r2SCAN+SOC + a Boltzmann size-effect model run on ScPtGa [Pnma], averaged over orientations, single crystal with fully diffuse surfaces (remark: not checked against measurements; its bulk resistivity comes from a calculation that missed its lab check) finished: thin-film resistivity at 295 K (5 nm thick) = 53.5 μΩ cm, thin-film resistivity at 295 K (10 nm thick) = 44.0 μΩ cm, thin-film resistivity at 295 K (20 nm thick) = 39.3 μΩ cm, thin-film resistivity at 295 K (50 nm thick) = 36.6 μΩ cm